Calculated properties

formula  symmetry  case  method  remark  result
alpha-Al2O3  R-3c  Cd on Al's site, net spin 1 μB at charge 0 and 0 μB at charge -1  DFT-r2SCAN  such values missed their lab check  spectral width of the emission at T = 0 K (e⁻ capture, initial q = 0) 0.57 eV
BCl<sub>3</sub> bound to hydroxylated bixbyite-phase Y<sub>2</sub>O<sub>3</sub>(111), areal density of bridging OH 3.1/nm²  -  not dissociated, surface concentration 0.52E14 cm-2  HSE06-D3//r2SCAN+rVV10  not checked against measurements  energy of adsorption, negative when adsorption is favorable -3.73 eV
reaction Rh(CH2CHCHCH2)(Cp)* → Rh(CH2CHCHCH)(Cp)* + H* on Rh(111)  -  -  harmonic transition-state theory on optB88-vdW//rev-vdW-DF2  the same calculation in rev-vdW-DF2 missed its lab check on barriers; DFT didn't follow the whole path  log10 k<sub>f</sub>(200 °C) in s⁻¹ 6.3; log10 k<sub>f</sub>(300 °C) in s⁻¹ 7.4; log10 k<sub>f</sub>(400 °C) in s⁻¹ 8.1; log10 of the site-normalized backward rate constant in s⁻¹ at unit coverages, 300 °C 1.5; log10 γ at 300 °C, γ = reaction probability per gas-surface collision 0.0
CsCl-type RhAl(110) exposed to 4.0 chlorine atoms per nm², deposited randomly, post-deposition annealed  -  averaged over 2 configurations, surface cell area 100 Å²  LAK + Boltzmann transport  the same calculation in r2SCAN missed its lab check on pure metals; a wider cell would probably scatter more  diffusivity of surface scattering, 1 - p (0 if perfectly specular) 0.353; resistivity increase due to surface scattering times film thickness, per surface, for thick films, averaged over the direction of current flow 10.33 μΩ cm nm; surface-scattering contribution to the resistivity–thickness product per surface, thick-film limit, current along [001] 11.93 μΩ cm nm; surface-scattering contribution to the resistivity–thickness product per surface, thick-film limit, current along [1-10] 8.88 μΩ cm nm
the gas-phase dissociative electron attachment e⁻ + WO2(NH2)2 → WO2(NH2) + NH2⁻  -  -  r2SCAN-D4//ωB97X-D3(BJ)  not checked against measurements  minimum energy thermochemically required for the reaction at 0 K 3.71 eV
Sn substituting for Si at the (011) twin boundary in C54 TiSi2  -  one solute atom per 1.13 nm², with a the shortest axis and c the longest  DFT-r2SCAN  not checked against measurements  impurity segregation energy at the most favourable site with respect to a substitutional lattice site in bulk TiSi<sub>2</sub> (negative = exothermic) -0.11 eV
amorphous SiO2 with 4.1 OH per nm²  -  MoCl5 adsorbed on a full inhibitor layer of butylphosphonic acid (bound by BuPO3H2 + OH* → PC4H10O3* + H2O; 3.4 per nm²), less one molecule per cell,, 1.45 nm² cell  optB88-vdW//r2SCAN+rVV10  not checked against measurements; one patch of a glass that a learned potential made; the slab has a lower form  molecular adsorption energy (negative if bound) -1.87 eV
gas-phase EI fragmentation NiBr<sub>2</sub> + e⁻ → [NiBr]⁺ + Br + 2e⁻  -  -  B2GP-PLYP-D3(BJ)//ωB97X-D3(BJ)  not checked against measurements; a ground state's spin is unsure  minimum energy thermochemically required for the reaction at 0 K 12.19 eV
amorphous In-Ga-Zn oxide (In:Ga:Zn = 1:3:2)  -  Zn atom (bonded to 4 O; 2.57 Å from the defect) at an O vacancy holding two H (charge 0; as two H on metals; the missing O was bonded to 1 In, 1 Ga and 2 Zn; nearest metals Zn at 1.7 Å, Ga at 1.9 Å, Zn at 2.3 Å, In at 2.4 Å and Zn at 3.5 Å)  LAK on r2SCAN geometries  such values missed their lab check; a learned potential made the glass  C_Q (e²qQ/h) of ⁶⁷Zn 19.2 MHz
t-Hf<sub>0.5</sub>Zr<sub>0.5</sub>O<sub>2</sub> (001) slab in vacuum (P42/nmc, 4 cation layers)  -  Miller indices referred to a 3.6 × 3.6 × 5.2 Å cell, alternating Hf and Zr planes, 2 O each replaced by 2 F per surface per 26 Å² cell  r2SCAN on r2SCAN+rVV10 geometries  not checked against measurements  energy of the uncleaved crystal above the bulk monoclinic phase (space group P21/c) 113.7 meV per cation
TiAl3  I4/mmm  Ga on Ti's site  RPBE on r2SCAN geometries  not checked against measurements  heat of solution of gallium (references: bulk Ga and bulk Ti) 2.31 eV
the first transition state in the aqueous oxidation of the Ge-Si bond of GeH2(SiH3)-SiH3 (a cluster model of SiGe) by HO2⁻  -  no further explicit waters, etchant at 1 mol/L, multistep oxidation; at this point: Si-O forms  ωB97M-V/SMD//B3LYP-D4  -  Wiberg bond index of the Ge–Si bond to the leaving group 1; IAO atomic charge at the Ge centre 0.06 e; IAO charge on the leaving Si 0.45 e
a 6-atom Au cluster on monolayer 1T-HfS2  -  unreacted with the surface  HSE06+D3(BJ)//r2SCAN+rVV10  the same calculation in r2SCAN+rVV10 missed its lab check; the flat form isn't level  energy of the heaped or upright form less the flat-lying form 0.23 eV
m-zirconia  -  point defect O<sub>i</sub>, spin-1/2 center with charge -1 and roughly C1 symmetry  PBEsol on HSE06 geometries  this charge is never the stable one  total oxygen spin population 1.03 electrons; total zirconium spin population -0.03 electrons
the reaction MoI2* → MoI* + I* on Mo(321)  -  -  harmonic transition-state theory on r2SCAN+rVV10//rev-vdW-DF2  the same calculation in rev-vdW-DF2 missed its lab check on barriers; DFT didn't follow the whole path  log10 k<sub>f</sub>(200 °C) in s⁻¹ 9.1; log10 k<sub>f</sub>(300 °C) in s⁻¹ 9.7; log10 k<sub>f</sub>(400 °C) in s⁻¹ 10.0; log10 of the site-normalized backward rate constant in s⁻¹ at unit coverages, 300 °C 10.2
BPSG with an atomic ratio B:P:Si = 3:2:14 (modeled as Si<sub>28</sub>B<sub>6</sub>P<sub>4</sub>O<sub>75</sub>)  -  reaction Si-O + HF → Si-F + H-O of one molecule with one Si-O bond, at one Si–O–B site with a 130° angle, chosen for a low-energy product, scissile bond 1.61 Å, 4 O on the attacked Si, 1 B and 1 Si on the leaving O  r2SCAN+rVV10  this method missed its lab check on reaction energies; the glass is a bond-switching model  product-state energy with the free molecule plus empty glass as the zero of energy (negative = more stable) -0.76 eV